Formula	Space group	System	Theory	Work function [eV]
La4RuAu3	Pm	(001) surface, ending in Au over La	r²SCAN	3.6
BaSr2SnO	P4/mmm, #123	(110)-oriented surface, terminated by a half-occupied layer of Sr, with BaSnO beneath	r²SCAN+rVV10	1.9
MgZrPt2	Fm-3m	(110) surface, ending in MgZrPt2 over MgZrPt2	r²SCAN	4.0
YCoC	P42/mmc, #131	(001)-oriented surface, terminated by a half-occupied layer of CoC, with Y beneath	r²SCAN	4.7
MgIr2O6	P42/mnm	(100) surface, ending in 3 O over MgIr2	r²SCAN	6.2
NiRh4Al3	P4/mmm, #123	(101)-oriented surface, NiAl-terminated, with 2 Rh beneath	r²SCAN	4.3
BaN2	C2/c, #15	(10-1)-oriented surface, BaN2-terminated, with BaN2 beneath	r²SCAN	1.6
Sc6Bi5Te	C2/m	(010) surface, ending in Sc2Bi2 over Sc2BiTe	r²SCAN+rVV10	4.0